With r2SCAN on r2SCAN+rVV10 geometries, we obtain for an N atom (in C4H14N3Zr; bonded to 2 C and Zr; one of 2 alike) of the adsorbed product of the step N-Zr(NMe2)3* + NH3 → N-Zr(NH2)(NMe2)2* + HNMe2 (earlier: Zr(NMe2)4 binds at N-H and loses NMe2 as HNMe2) on β-Si3N4(0001) with 6.0 NH2 and 6.0 NH per nm² (coverage 0.67 per nm²) (remark: the product may have lower forms) a ground-state Bader charge of N of -1.26 e, a q<sub>Bader</sub>(N) with the core hole (hole charge included) of -1.19 e, a ΔN<sub>Bader</sub> of the adsorbate (core-hole state minus ground state, overestimates charge transfer) of 0.17 and a peak-to-peak variation of the initial-state nitrogen 1s shift among like atoms of 0.31 eV.